r²SCAN run on wurtzite magnesium telluride (space group P6₃mc, #186), rhenium atom occupying a magnesium lattice site (ReMg), substituted fraction x = 1/24 finished: total magnetization of the cell = 5 Bohr magnetons, largest atomic spin magnetic moment = 3.478 Bohr magnetons
r²SCAN run on BaLa₂PdO₅ (space group P4/mbm, #127), iron atom occupying a palladium lattice site (FePd), substituted fraction x = 1/4 finished: total magnetization of the cell = 4 Bohr magnetons, largest atomic spin magnetic moment = 3.440 Bohr magnetons
r²SCAN run on chalcopyrite silver aluminium sulfide, platinum atom occupying an aluminum lattice site (PtAl), substituted fraction x = 1/10 finished: total magnetization of the cell = 3 Bohr magnetons, largest atomic spin magnetic moment = 1.063 Bohr magnetons
MS-PBEl run on Nb₃Al₅ (space group P4/mmm, #123), iron atom occupying an aluminum lattice site (FeAl) (next to 6 Al and 6 Nb), substituted fraction x = 1/20 (remark: doubtful) finished: total magnetization of the cell = 2.125 Bohr magnetons
r²SCAN+rVV10 run on LaCoPoO₆ (space group P312, #149), neutral lanthanum self-interstitial (Laᵢ), 27 atoms/cell (remark: doubtful: the run may have ended in a false, metastable or unconverged electronic or spin state) finished: total magnetization of the cell = 13 Bohr magnetons, largest atomic spin magnetic moment = 3.071 Bohr magnetons
r²SCAN+rVV10 run on Rb₂NaAsF₆ (space group Fm3̄m, #225), cadmium atom occupying a sodium lattice site (CdNa), substituted fraction x = 1/4 (remark: doubtful) finished: total magnetization of the cell = 0.407 Bohr magnetons, largest atomic spin magnetic moment = 0.064 Bohr magnetons
r²SCAN run on CoTeBr (space group C2/m, #12), neutral cobalt on the tellurium site (CoTe), 36 atoms/cell (remark: doubtful) finished: total magnetization of the cell = 5 Bohr magnetons, largest atomic spin magnetic moment = 2.304 Bohr magnetons
rMS-RPBEl run on chalcopyrite silver aluminium telluride, platinum atom occupying a silver lattice site (PtAg), substituted fraction x = 1/8 finished: total magnetization of the cell = 1 Bohr magnetons, largest atomic spin magnetic moment = 0.371 Bohr magnetons
PBEsol run on Cd₄Zn₃SeTe₆ (space group R3m, #160), antimony atom occupying a tellurium lattice site (SbTe) (site 3 of 6), substituted fraction x = 1/18 (remark: doubtful: the moment doesn't fit the electron count, so bands are partly filled on this k-mesh) finished: total magnetization of the cell = 0.555 Bohr magnetons, largest atomic spin magnetic moment = 0.088 Bohr magnetons
AM05 run on Cs₂BrClF₂ (space group I4mm, #107), neutral vacant cesium site (VCs) (site 1 of 2), 30 atoms/cell finished: total magnetization of the cell = 0.996 Bohr magnetons, largest atomic spin magnetic moment = 0.115 Bohr magnetons
r²SCAN+rVV10 run on alpha-lithia, molybdenum atom occupying a lithium lattice site (MoLi), substituted fraction x = 1/32 finished: total magnetization of the cell = 5 Bohr magnetons, largest atomic spin magnetic moment = 3.387 Bohr magnetons
r²SCAN run on In4GaAlN6 (space group P3), neutral N interstitial, 36-atom cell finished: total magnetization of the cell = 1.074 Bohr magnetons, largest atomic spin magnetic moment = 0.298 Bohr magnetons